amorphous InGaZnO_x (In/Ga/Zn molar ratio 3/2/1), Zn atom (bonded to 5 O; to 4 O without the defect; 2.34 Å from the defect) at interstitial H (charge -1; as a hydroxyl; nearest metals Zn at 2.3 Å, Ga at 2.5 Å, In at 2.7 Å, In at 2.7 Å and In at 2.7 Å) | HSE06 on r²SCAN geometries (remark: such values missed their lab check; a learned potential made the glass; it may ionize in a larger cell; metals trap two of the electrons, and in HSE06 such forms are almost never as stable as charge +1; includes a lasting rearrangement of the glass) | ⁶⁷Zn NQCC (C_Q) 15.3 MHz
non-crystalline InGaZnO$_{4}$, Zn atom (bonded to 5 O; to 4 O without the defect; 3.96 Å from the defect) at an O vacancy holding one H (charge -1; as H on metal; the missing O was bonded to 1 Ga and 2 Zn; nearest metals Ga at 1.8 Å, Zn at 2.1 Å, In at 2.5 Å, Zn at 3.0 Å and Zn at 3.4 Å) | HSE06 on r²SCAN geometries (remark: such values missed their lab check; a learned potential made the glass; metals trap two of the electrons, and in HSE06 such forms are almost never as stable as charge +1; includes a lasting rearrangement of the glass; the sign means little, as η is near 1) | ⁶⁷Zn NQCC (C_Q) -30.6 MHz
amorphous InGaZnO_x (In/Ga/Zn molar ratio 2/2/1), Zn atom (bonded to 4 O; 3.41 Å from the defect) at interstitial H (charge +1; as a hydroxyl; nearest metals Ga at 2.4 Å, In at 2.5 Å, Ga at 2.7 Å, Ga at 2.8 Å and In at 3.2 Å) | LAK on r²SCAN geometries (remark: such values missed their lab check; a learned potential made the glass) | ⁶⁷Zn NQCC (C_Q) 23.1 MHz
amorphous Ga-Zn-O with Ga:Zn = 1:2, Zn atom (bonded to 5 O at 1.92 to 2.30 Å), melt-quench model no. 2, without defects | HSE06 on r²SCAN geometries (remark: such values missed their lab check; a learned potential made the glass; the sign means little, as η is near 1) | ⁶⁷Zn NQCC (C_Q) 15.9 MHz
amorphous InGaZnO_x (In/Ga/Zn molar ratio 4/2/3), Zn atom (bonded to 4 O; 2.64 Å from the defect) at an O vacancy holding one H (charge +1; as H on metal; the missing O was bonded to 3 In; nearest metals In at 2.0 Å, In at 2.5 Å, Zn at 2.8 Å, In at 2.9 Å and In at 3.3 Å) | r²SCAN (remark: such values missed their lab check; a learned potential made the glass) | ⁶⁷Zn NQCC (C_Q) 29.8 MHz | quadrupolar asymmetry 0.31
amorphous Ga-Zn-O with Ga:Zn = 5:1, Zn atom (bonded to 5 O; 2.39 Å from the defect) at interstitial H (charge -1; as a hydroxyl; nearest metals Zn at 2.4 Å, Ga at 2.4 Å, Ga at 2.9 Å, Ga at 3.1 Å and Ga at 3.6 Å) | HSE06 on r²SCAN geometries (remark: such values missed their lab check; a learned potential made the glass; metals trap two of the electrons, and in HSE06 such forms are almost never as stable as charge +1; includes a lasting rearrangement of the glass) | ⁶⁷Zn NQCC (C_Q) 9.3 MHz
amorphous In-Zn-O with In:Zn = 1:2, Zn atom (bonded to 4 O at 1.90 to 2.15 Å), melt-quench model no. 2, without defects | HSE06 on r²SCAN geometries (remark: such values missed their lab check; a learned potential made the glass) | ⁶⁷Zn NQCC (C_Q) 26.3 MHz
amorphous In-Ga-Zn oxide (In:Ga:Zn = 1:3:2), Zn atom (bonded to 4 O; 2.40 Å from the defect) at interstitial H (charge -1; as a hydroxyl; nearest metals Zn at 2.4 Å, Zn at 2.5 Å, Ga at 2.5 Å, Zn at 2.8 Å and In at 3.1 Å) | r²SCAN (remark: such values missed their lab check; a learned potential made the glass; metals trap two of the electrons, and in HSE06 such forms are almost never as stable as charge +1; includes a lasting rearrangement of the glass; the sign means little, as η is near 1) | ⁶⁷Zn NQCC (C_Q) 16.9 MHz | quadrupolar asymmetry 0.99